Task: estimate the rev-vdW-DF2 result for SiH3SiHSiH3 adsorbed on Si-terminated TaSi2(10-12) (remark: an adsorbate has partly split; some starts fell apart, so it may be short-lived).
Answer: nearest surface Ta distance from adsorbate Si 2.72 Å, shortest adsorbate-surface Si-Si bond length 2.33 Å, nearest surface Ta distance from adsorbate H 1.88 Å, maximum Si–H bond distance in the adsorbate 1.71 Å and longest Si–Si bond in the adsorbed species 2.73 Å